Computed values

Crystal & System & Method & Remark & Migration volume (positive if pressure raises the barrier) [Å³] \\
\hline
ferroelectric orthorhombic hafnium dioxide & migration of the tantalum interstitial, path: the lowest for long-range travel along one line, charge +2 & GGA-PBEsol & depends on the cell's size; a rival form or path lies close; not checked against measurements & 3.1 \\